| formula | symmetry | theory | average plasma frequency [eV] |
|---|---|---|---|
| PTiV | Pnma, no. 62 | r²SCAN, from the Fermi surface | 2.75 |
| GeMnTi | Pnma, no. 62 | r²SCAN, from the Fermi surface | 1.03 |
| BaSe6Th2 | Immm, no. 71 | r²SCAN+rVV10, from the Fermi surface | 3.87 |
| CaN2 | I4/mmm | r²SCAN+rVV10, from the Fermi surface | 1.27 |
| B2HfPTa | P3m1, no. 156 | r²SCAN, from the Fermi surface | 2.23 |
| AuHgMn2 | Fm-3m, no. 225 | r²SCAN, from the Fermi surface | 5.66 |
| Ge4K2Lu3Zn6 | P3m1, no. 156 | r²SCAN, from the Fermi surface | 2.09 |
| CuMnPdSn | R-3m, no. 166 | r²SCAN, from the Fermi surface | 5.74 |